Calculated properties

Within r2SCAN+rVV10, Ba1 Bi1 Ca1 H1 (P4/nmm, #129) is found to have a theoretical least direct gap of 1.30 eV and a theoretical band gap with spin-orbit coupling of 0.81 eV.
Cu2MgBr4 (I-42m) was studied in r2SCAN+rVV10, where its hole mass (in the ab plane) equals 2.2 m_e and its hole mass (along c) equals 6.1 m_e.
Within DFT-r2SCAN, Eu1 Ge2 Na4 S6 (C2, #5) is found to have an electron density of states mass of 1.5 m_e, an effective density of conduction states at 300 K of 4.6e+19 per cm³, a distance to the next conduction band of its spin of 0.04 eV, a distance to the conduction bottom of the other spin of 0.00 eV, a hole density of states mass of 33 m_e and an effective density of valence states at 300 K of 4.8e+21 per cm³.
Cu4 F6 O1 (P42/nmc, #137) was studied in r2SCAN+U, where its quadrupole coupling size (O) equals 0.491 MHz and its highest NQR line (O) equals 0.147 MHz.
KAm2Cl8 (P-1) was studied in r2SCAN+rVV10, where its site moments (Am) equals 5.39 μB.
O3 V1 Y1 (P63cm, #185) was studied in r2SCAN+U, where its distance to the next valence band of its spin equals 0.01 eV.
Be2 Gd2 Ge1 O7 (P-421m, #113) was studied in r2SCAN shifted to the HSE06 gap, where its refractive index at 589 nm (across c) equals 1.88 and its refractive index at 589 nm (along c) equals 1.85.
La2Ir2In (C2/c) was studied in DFT-r2SCAN, where its interband ε2 (3 eV) equals 16 and its interband ε2 (5 eV) equals 7.8.